Computed values

Compound	Symmetry	Method	Formation energy per atom [eV atom⁻¹]
rhombohedral BaSiH6	R-3m	DFT (r2SCAN)	-0.30
monoclinic ScCo2Si3	C2/m	DFT (r2SCAN)	-0.59
triclinic C10H15Cl	P-1	r2SCAN+rVV10	-0.17
cubic NiFeCr4S8	F-43m	DFT (r2SCAN)	-0.92